Sr3CaAg4 (#123), neutral strontium vacancy defect (site 2 of 3), 32 atoms per supercell by r²SCAN => mean outward displacement of first-shell atoms from the defect site -0.265 Å, displacement d_max of the most displaced host atom 2.293 Å
TiSi4C5 (#8), aluminum-on-silicon substitution (site 4 of 4), on 1 of 12 sublattice sites by MACE-MPA-0 (machine-learned potential) => substitutional energy 0.7 eV
YCuSb2 (#129) by GGA-PBEsol => mean atomic volume 22 Å³/atom
Zr2NiP2 (#194), (11-20) slab, 7.5 Å thin film by N12 => electronic DOS in a window of about ±0.2 eV centered on the Fermi energy 0.624 states/eV per atom
Sc9Hf6AsN11 (#8) by BEEF-vdW => electronic DOS in a window of about ±0.4 eV centered on the Fermi energy 0.346 states/eV per atom
Sr2Ni3 (#164) by PET-OMat-S (machine-learned potential) => mean atomic volume 25 Å³/atom
ZnO, tellurium-on-zinc substitution, on 1 of 18 sublattice sites by DD-r2SCANH => calculated HOMO-LUMO gap 2.014 eV
HfZrBi (#107), (110) slab, 10.6 Å thin film by HISS => electronic DOS in a window of about ±0.2 eV centered on the Fermi energy 0.684 states/eV per atom
BiAt (#12), lead-on-bismuth substitution (5-fold site), on 1 of 12 sublattice sites by r2SCAN+rVV10 (remark: doubtful: it includes the strain energy of another functional's geometry) => substitutional energy -0.1 eV
Ta3NbCo12 (#187), neutral antisite cobalt on the tantalum sublattice (site 2 of 2), 48 atoms per supercell by PBEsol+DMFT => largest long-lived d-shell local moment in the paramagnetic state 0.510 μB
NiNb2S4TeSe (#2) by HISS+SOC (remark: doubtful: it includes the strain energy of another functional's geometry) => energy of mixing ΔE_mix (reference states: NiNb2S4Se2 and NiNb2S4Te2, both in space group C2/m) -0.495 meV atom⁻¹
CaMg4La5 (#123) by GGA-PBEsol => electronic DOS in a window of about ±0.2 eV centered on the Fermi energy 1.080 states/eV per atom, modulus of rigidity (Hill average) 19.13 GPa, VRH-averaged elastic modulus E 47.87 GPa, elastic tensor component C11 46.20 GPa, elastic tensor component C12 26.32 GPa, elastic tensor component C13 26.88 GPa
Hg2SnSiP4 (#82), arsenic-on-phosphorus substitution, on 1 of 16 sublattice sites by r2SCAN+SOC (remark: doubtful: it includes the strain energy of another functional's geometry) => substitutional energy 0.1 eV
Pb2Bi2S3Po2 (#164), phosphorus-on-polonium substitution, on 1 of 8 sublattice sites by rVV10 (remark: doubtful) => substitutional energy 1.1 eV
HfTaVSi6 (#3), niobium-on-tantalum substitution, on 1 of 4 sublattice sites by vdW-DF2 => electronic DOS in a window of about ±0.4 eV centered on the Fermi energy 0.298 states/eV per atom
TlHgAsS3 (Cmce), Au substituting for Hg, 1 in 4 by SevenNet-0 (machine-learned potential) => substitutional energy 0.2 eV
Pd6NiCu (#12), neutral palladium vacancy defect (next to 3 Cu, 1 Ni and 8 Pd), 32-atom cell, chemical potentials of the pure elements by HSE (remark: doubtful: it includes the strain energy of another functional's geometry) => formation energy 1.3 eV
Pb2RuBiO6, film with its surfaces parallel to the (001) planes, approximately 8 Å thick, indexed in the ordered unit cell, with Sr on the outermost Pb sites by DFT-LDA => highest spin moment of any atom 1.637 μB
BaAl4Se7 (Pc), neutral Se vacancy (site 4 of 7), 24-atom cell, from the pure elements by r²SCAN => formation energy 3.1 eV
half-Heusler ZrRuSb, (110) slab, 6.6 Å thin film by r2SCAN+SOC => electronic DOS in a window of about ±0.2 eV centered on the Fermi energy 1.018 states/eV per atom
Mn5Ir (#189), (10-10) slab, 7.6 Å thin film by HSE => electronic DOS in a window of about ±0.2 eV centered on the Fermi energy 0.628 states/eV per atom
AgHg2BS4 (Pmn21), Se substituting for S (site 3 of 3), 1 in 16 by r²SCAN => a 7.825 Å, unit-cell parameter b 6.642 Å, unit-cell edge length c 6.469 Å, avg. dopant–NN distance 2.103 Å, change in average atomic volume 0.916 %
NbAu2 (#191), sodium-on-niobium substitution, on 1 of 9 sublattice sites by HSE => electronic DOS in a window of about ±0.4 eV centered on the Fermi energy 0.322 states/eV per atom
WV2O6 (#136), palladium-on-vanadium substitution, on 1 of 8 sublattice sites by GGA-PBEsol => electronic DOS in a window of about ±0.4 eV centered on the Fermi energy 0.500 states/eV per atom, spin polarization near the Fermi level 53.22 %, net spin magnetic moment per cell 10.78 μB, highest spin moment of any atom 1.293 μB
NaGaAs (#12), (001) slab, 21.3 Å thin film by HSE => ionization energy 3.0 eV
Te4O9 (#148) by HLE17 => calculated widest gap in the density of states around E_F 2.659 eV, calculated HOMO-LUMO gap 2.659 eV
MgCd2Y3Au2Ag (#38) by DFT-LDA (remark: doubtful: it includes the strain energy of another functional's geometry) => energy of mixing ΔE_mix (reference states: Mg3Y3Au2Ag and Cd3Y3Au2Ag, both in space group P-62m) -11.91 meV atom⁻¹
MgSnGe2O6 (#146) by vdW-DF2 => mean atomic volume 14 Å³/atom
Au3In3BiSb2 (P3m1), Pt substituting for Au (next to 4 In and 4 Sb), 1 in 12 by HISS (remark: doubtful) => electronic DOS in a window of about ±0.4 eV centered on the Fermi energy 0.345 states/eV per atom
WSnS4 (#8), free-standing 2D crystal, thickness 1 layer by HSE => calculated bandgap energy 0.0 eV
MnAl (P4/mmm), (101) surface, 8.5 Å film by HISS => electronic DOS in a window of about ±0.2 eV centered on the Fermi energy 0.274 states/eV per atom, spin polarization near the Fermi level -22.05 %, highest spin moment of any atom 4.047 μB
YPt2Ga (#194), (11-20) slab, 10.8 Å thin film by r²SCAN => ⟨d_NN⟩ 2.655 Å, height difference between the highest and lowest nuclei in the film 8.594 Å, minimum atomic pair distance r_min 2.560 Å